According to RPBE//rev-vdW-DF2, the reaction Ru(C6H6)(chd)* → Ru(chd)* + C6H6* on Ru(0001) precovered with 1.3 chd per nm² (1.59 nm² cell, chd: 1,3-cyclohexadiene) (remark: the search may have missed a lower arrangement of the layer; the path may rise further; any barrier to entering the layer is left out; only an estimate, as no saddle converged) has an energy of the transition state relative to the gas-phase reactant of 2.21 eV.
According to optB88-vdW//rev-vdW-DF2, the reaction MoCp(CO)2(NO)* → Mo(CO)2(NO)* + (Cp)* on Mo(110) precovered with 11.4 H per nm² (1.75 nm² cell) (remark: the same calculation in rev-vdW-DF2 missed its lab check on clean surfaces' barriers; DFT didn't follow the whole path) has an energy of the transition state relative to the gas-phase reactant of -0.82 eV.